Simulation summary

scalar-relativistic r²SCAN predicts that a free pair of neutral strontium and tungsten atoms (pair energy minus the sum of the isolated-atom energies, lowest state found) (remark: not checked against measurements; lacks spin-orbit coupling, which matters here) has an interaction energy at a separation of 1.1 Å of 144.0 eV, an interaction energy at a separation of 1.2 Å of 92.90 eV, an interaction energy at a separation of 1.3 Å of 60.73 eV, an interaction energy at a separation of 1.4 Å of 39.64 eV, an interaction energy at a separation of 1.5 Å of 25.46 eV and an interaction energy at a separation of 1.6 Å of 16.16 eV.

transition-state theory on rev-vdW-DF2//r²SCAN+rVV10 gives the reaction [C6H5N]H* + MoF6 → [C6H5N]MoF5* + HF at a full inhibitor layer of aniline (bound by aniline → C6H6N* + ½ H2; 4.5 per nm²) on clean (100) surface of TiN (surface cell area 1.78 nm², p = 10 Pa) (remark: not checked against measurements; from a constrained structure, not a true saddle; the adsorbed precursor is ionized, so this holds only at about one per cell; the top may be a constrained point on the way into the layer; with estimated vibrations) a base-10 logarithm of the per-site net rate in s⁻¹ at 250 °C, assuming no competing reactions of -10.5, a base-10 logarithm of the per-site net rate in s⁻¹ at 400 °C, assuming no competing reactions of -8.0 and a base-10 logarithm of the per-site net rate in s⁻¹ at 550 °C, assuming no competing reactions of -6.4.

r²SCAN+rVV10 predicts that polar orthorhombic (Pca21) ZrO2 with In on 6.25% of the cation sites and Nb on 6.25% of the cation sites (stress-free, one quasi-random Zr28In2Nb2O64 cell, single domain, axis 1 the long one and 3 along the polarization as counted from fluorite) (remark: not checked against measurements) has a d33 piezoelectric coefficient of -2.6 pm/V, a d31 piezoelectric coefficient of -4.1 pm/V, a d32 piezoelectric coefficient of -2.8 pm/V, a d15 piezoelectric coefficient of -3.5 pm/V, a d24 piezoelectric coefficient of 8.8 pm/V and a film piezoelectric modulus d33,f under substrate clamping, along c of -4.69 pm/V.

PBEsol predicts that perovskite SrTiO3 with 6 La for Sr and 6 Al for Ti in 8 formula units (one quasi-random cell, stress-free, space group Ama2, pseudocubic axes a ≤ b ≤ c) (remark: the same calculation in r2SCAN+rVV10 missed its lab check; omits the quantum motion that keeps real SrTiO3 non-polar) has a polar soft-mode frequency ω_SM along a of 160 1/cm, a polar soft-mode frequency ω_SM along b of 161 1/cm, a c-axis soft-mode frequency of 161 1/cm, a fractional soft-mode contribution to ε_ion along a of 0.53, a relative contribution of the soft mode to the lattice dielectric constant along b of 0.28 and a fraction of the c-axis ionic permittivity due to the soft mode of 0.28.

r²SCAN + defect scattering theory gives a Lu self-interstitial (Lu(i)) in Al3Lu [Pm-3m] (displacing one Al atom from its lattice site) (remark: not checked against measurements; less reliable, as a host atom has left its site; another form may be the real one) a Δρ_0/c in the dilute limit of 28.8 μΩ cm per at.%.

r²SCAN predicts that an In atom (bonded to 5 O; 2.66 Å from the defect) at interstitial H (charge +1; as a hydroxyl; nearest metals In at 2.5 Å, In at 2.5 Å, Zn at 2.6 Å, In at 2.7 Å and In at 2.7 Å) in low-density a-InGaZnO4 model with ρ = 4.75 g·cm⁻³ (remark: not checked against measurements; a learned potential made the glass; without the cell's charged background, about 0.2 eV higher per unit of positive charge; with the core hole its sign may differ) has an In 1s binding energy shift in the initial-state approximation, relative to the In mean in the pristine film of 0.41 eV and an initial-state chemical shift of the In 1s XPS binding energy from the same atom's defect-free value of 0.55 eV.

ωB97X-D3(BJ) gives the complex of BHBr2 with AlH2Br formed when BBr3 and AlH3 exchange ligands in the gas phase (total electron spin 0) a molar entropy at 298 K and 1 bar referenced to the isolated reactants of -133.4 J/(mol K), a r_B–Al (extra reactant–reactant bond) of 2.44 Å, a B-Al Mayer bond order (extra bond between the reactants) of 0.22, a r_B–H (extra reactant–reactant bond) of 1.27 Å, a B-H Mayer bond order (extra bond between the reactants) of 0.60 and a r_Br–Al (extra reactant–reactant bond) of 2.35 Å.

transition-state theory on r²SCAN+rVV10 predicts that the reaction C2H5S* + H2 → EtSH + H* at a full inhibitor layer of ethanethiol (bound by EtSH → C2H5S* + ½ H2; 6.3 per nm²) on clean Ru(0001) (surface cell area 1.57 nm², p = 10 Pa) (remark: this method missed its lab check on layers' densities and losses; a lower path may exist) has an Arrhenius activation energy of the reaction from the adsorbed state at 250 °C of 0.77 eV, a log10 of the forward prefactor in s⁻¹ at 250 °C, with the adsorbed state as the initial state of 9.9, a log10 of the forward rate constant from the adsorbed state (s⁻¹) at 250 °C of 2.4, a log10 of the backward rate constant (s⁻¹) at 250 °C of 8.8 and a log10 of the reaction probability at 250 °C of -9.4.

r²SCAN ΔSCF gives C on As's site next to C on As's site in CuAu-I ordered InGaAs2 [P-4m2] (In and Ga in alternate (001) planes (the real alloy is mostly random), charge +2, atom: C with 1 C at 1.26 Å and 1 Ga at 2.09 Å, part of the defect) (remark: such values missed their lab check; one k-point can split like atoms by about 0.3 eV) a C 1s core-level binding energy shift relative to substitutional C on the As site in charge state -1 of 1.61 eV, an initial-state C 1s binding-energy shift with respect to the C_As defect with charge -1 of 0.80 eV and a final-state contribution to the C 1s core-level shift relative to C on the As site in charge state -1 of 0.81 eV.

CCSD(T)//ωB97X-D3(BJ) predicts that the gas-phase dissociation PH2(OiPr) → PH(OiPr) + H (remark: not checked against measurements) has a D_0 of 3.26 eV.

rev-vdW-DF2 gives MoCl5 on Si-terminated tetragonal MoSi2(112) with 7.3 preadsorbed H atoms per nm² (supercell area of 1.24 nm²) (remark: this method missed its lab check on clean surfaces; the layer rearranges into a higher form than its reference, and a lower one may exist; it may split as it lands; an adsorbed state may be short-lived; it binds differently on the clean surface) a weakening of adsorption relative to the clean surface (positive if weaker) of 1.09 eV.

PBEsol gives Si at the Cu/TiN coincidence phase boundary with (111) planes facing each other and N-terminated TiN (one solute atom per 0.66 nm², with TiN strained -2.4% and -2.4% to fit a 4:3 surface-cell match at 30° rotation) (remark: the same calculation in r2SCAN missed its lab check; an idealized interface, with no sites tried inside the TiN) a Rice-Wang ΔW_sep per solute, solute retained on the cleaved TiN surface (< 0 embrittling) of -1.57 eV.

LC-ωPBE-D3(BJ)/SMD//B3LYP-D4 predicts that the aqueous reaction H10N6Si4 (SMILES N1[SiH]2N[SiH]3N[SiH]1N[SiH](N2)N3) + H2O → H12N6OSi4 (SMILES N[SiH]1N[SiH]2N[SiH](O)N[SiH](N1)N2) (non-ionized species at 1 mol·L⁻¹ in pure water, solvent not modeled explicitly) (remark: checked against only a few measurements) has a free energy of reaction ΔG_r (T = 25 °C) of -84.5 kJ mol⁻¹.

ωB97M-V//ωB97X-D3(BJ) predicts that gaseous GaMe2(OtBu) (name: (tert-butoxo)dimethylgallium) (remark: not checked against measurements; the ion is at best metastable) has an adiabatic electron affinity of 0.00 eV and a vertical detachment energy of the anion of 0.99 eV.

rev-vdW-DF2 predicts that the reaction cyclo[CH2CHCHCHCHCH]* → C6H6* + H* on Rh(211) (remark: this method missed its lab check) has an activation barrier relative to the adsorbed reactant of 0.38 eV.

harmonic transition-state theory on rev-vdW-DF2 predicts that the reaction HCHO* → CH2* + O* on Sc/Si-terminated ScSi(010) (axes c < a < b) (remark: this method missed its lab check on barriers) has a 200 °C forward rate constant, log10(k/s⁻¹) of 1.2, a 300 °C forward rate constant, log10(k/s⁻¹) of 3.3, a 400 °C forward rate constant, log10(k/s⁻¹) of 4.8 and a reactive sticking coefficient at 300 °C (log10) of 0.0.

PBEsol gives LaRh2P2 [P4/nmm] (r²SCAN geometry) a ⟨v_F⟩ of 3.66 ×10⁵ m/s.

HSE06 gives a Nb-on-Ge substitution (Nb(Ge)) in zinc-blende Ge0.5Si0.5 a minimum Nb–Si interatomic distance in charge state +1 of 2.46 Å, a Nb dopant offset from the lattice site at q = +1 of 0.87 Å, a minimum Nb–Si interatomic distance in charge state 0 of 2.47 Å, a Nb dopant offset from the lattice site at q = 0 of 0.30 Å, a minimum Nb–Si interatomic distance in charge state -1 of 2.45 Å and a Nb dopant offset from the lattice site at q = -1 of 0.13 Å.

r²SCAN+rVV10 gives Pca2₁ ZrO2 with 6.25% Ti on the cation sites (biaxially strained (+3%) (111) film, single Zr30Ti2O64 SQS, coherent polarization reversal, O-crossing path through Pbcm (cation planes traversed)) (remark: not checked against measurements; the polar phase is strongly distorted) a polarisation switching barrier of 168.4 meV per formula unit, an energy difference between the reversed and initial states at fixed dopant positions of 9.0 meV per formula unit, a P_sp (half the switching charge along c) of 80.2 μC cm⁻² and a spontaneous polarization in the film thickness direction of 45.2 μC cm⁻².

vdW-DF2 predicts that bis(N,N'-diisopropylacetamidinato)iron adsorbed on bare Cu(111) (coverage 0.67 per nm², intact) (remark: the same calculation in r2SCAN+rVV10 missed its lab check; partly dissociated, with a bond stretched by over 18%) has an E_ads (negative for stable adsorption) of -0.85 eV.

r²SCAN + transition-state theory gives vacant O site in amorphous In–Zn oxide (In:Zn = 5:1) (remark: a learned potential made the glass; not checked against measurements) a std. dev. over samples of the defect's diffusion activation energy, q = +2, 100–400 °C of 0.15 eV.

r²SCAN-D4//ωB97X-D3(BJ) predicts that the gas-phase ion-pair formation e⁻ + RhMe(CO) → Rh(CO)⁺ + CH3⁻ + e⁻ (remark: not checked against measurements) has a thermochemical threshold at 0 K of 10.44 eV.

r²SCAN-D4//rev-vdW-DF2 gives the sublimation In(C4H7)3(s) → In(C4H7)3(g) (C4H7 has SMILES C=C([CH2-])C) (one-dimensional polymer, space group P21/c, primitive-cell Z = 4) (remark: the same calculation in rev-vdW-DF2 missed its lab check on differences between like compounds) a sublimation energy excluding zero-point and thermal contributions of 146.6 kJ mol⁻¹, an enthalpy of sublimation at 298 K, estimated as the static sublimation energy minus 2RT of 141.6 kJ mol⁻¹ and a D4 dispersion correction to the static sublimation energy of 56.7 kJ mol⁻¹.

B3LYP-D4/C-PCM predicts that the aqueous Si-Si cleavage reaction between HF and the Si(OH)3-SiH3 cluster model of silicon (1 further explicit water, etchant at 1 mol/L, associative path) (remark: this method missed its lab check) has a ΔG at 25 °C from the lower to the upper of the two points defining the ωB97M-V barrier of 120.7 kJ mol⁻¹.

ωB97M-V/SMD//B3LYP-D4 gives the first intermediate in the aqueous cleavage of the Ge-O bond of GeH(GeH3)2-OH (a cluster model of germanium) by F⁻ (3 further explicit waters, etchant at 1 mol/L, associative path; at this point: adduct) a Ge-O WBO (bond to leaving group) of 0.56, an intrinsic atomic orbital (IAO) charge on the Ge center of 0.59 e, a q_IAO(leaving O) of -0.90 e and a WBI of the newly formed Ge–F bond of 0.20.

rev-vdW-DF2 predicts that the dissociation of adsorbed MoHOCl2 into adsorbed MoOCl2 and H on Mo(110) (remark: this method puts whole depositions too far uphill; a pose with a barely broken bond is lower) has an energy change of the surface reaction, each species adsorbed on its own of -0.13 eV.

unimolecular rate theory on PBE0-D3(BJ) predicts that gaseous HfF4 (10 Pa in 100 Pa of N2) (remark: the same calculation in ωB97M-V missed its lab check on main-group rates; faster routes may be missing) has a log10 of an upper bound on the total one-step unimolecular decomposition rate in s⁻¹ at 100 °C of -73.4, a log10 of an upper bound on the total one-step unimolecular decomposition rate in s⁻¹ at 200 °C of -54.0, a log10 of an upper bound on the total one-step unimolecular decomposition rate in s⁻¹ at 300 °C of -41.6 and a log10 of an upper bound on the total one-step unimolecular decomposition rate in s⁻¹ at 400 °C of -33.0.

LAK ΔSCF on r²SCAN geometries gives an O atom (bonded to 4 Hf at 2.12 to 2.31 Å; 4.3 Å into the monoclinic HfO2(010) from the electrode's outer plane) in a stack of monoclinic HfO2(010) between Mo(110) electrodes with 5.6 more O per nm² (remark: atoms' shifts narrowly missed their lab check; one small model of the interface; the shift's zero is unsure by a few tenths of an eV) a ΔBE(O 1s) vs. the mean in monoclinic HfO2(010) at 3–5.5 Å from the metal of 0.31 eV.

LAK with a full core hole on r²SCAN geometries gives an O atom (neighbours Ga at 1.88 Å (which has 4 O), Zn at 2.00 Å (4 O), Zn at 2.01 Å (4 O), Zn at 2.18 Å (4 O)) in non-crystalline In–Ga–Zn oxide with [In]:[Ga]:[Zn] = 5:1:6 (melt-quench model no. 1, without defects, 1 eV smearing, energy calibration from the experimental ZnO peak position) (remark: not checked against measurements; a learned potential made the glass) a peak absorption cross section at the oxygen K edge (1st peak out of 3) of 1.08 Mb, a X-ray absorption cross-section σ at the 2nd of 3 O K-edge peaks of 1.06 Mb and an O K-edge XANES peak cross-section (peak 3 of 3) of 0.47 Mb.

r²SCAN+rVV10 gives a Hf atom (in C6H17HfN2O2; bonded to 2 N and 2 O, and to 2 O of the surface) of the adsorbed product of the step O-Hf(NEtMe)3* + H2O2 → O-Hf(NEtMe)2(OOH)* + HNEtMe (earlier: Hf(NEtMe)4 binds at O-H and loses NEtMe as HNEtMe) on OH-terminated α-cristobalite SiO2(101) bearing 4.9 single Si–OH groups per square nanometer (adsorbed at an areal density of 0.61/nm²) (remark: the product may have lower forms) a minimum bond distance r_min(Hf–N) of 2.00 Å, a longest Hf-N bond distance of 2.13 Å, a minimum bond distance r_min(Hf–O) of 2.05 Å, a longest Hf-O bond distance of 2.24 Å, a length of the shortest bond from hafnium to surface oxygen of 1.99 Å and a distance from Hf to the farthest surface O atom bonded to it of 2.48 Å.

CCSD(T)//ωB97X-D3(BJ) gives the gas-phase dissociative ionization e⁻ + Mo(OEt) → Mo + OEt⁺ (rearranged) + 2 e⁻ (remark: not checked against measurements) a thermochemical threshold at 0 K of 9.38 eV.

one-shot HSE06 on r²SCAN+rVV10 orbitals and geometries gives a freestanding ZrO2 membrane with (100) faces and 6 cation layers, derived from the centrosymmetric Pbcn polymorph (+1.5% biaxially strained bare slab, indexed to a 5.0 × 5.6 × 5.2 Å cell) (remark: not checked against measurements; the Pbcn crystal isn't quite a minimum; the k-mesh can miss a band edge) a depth of the bulk conduction band minimum below the mean vacuum level of the two faces of 2.33 eV.